Computed values

With rev-vdW-DF2, we obtain for AsEt3 adsorbed on bare Cu(111) (coverage 0.67 per nm², intact) a shortest adsorbate–surface As–Cu distance of 2.40 Å.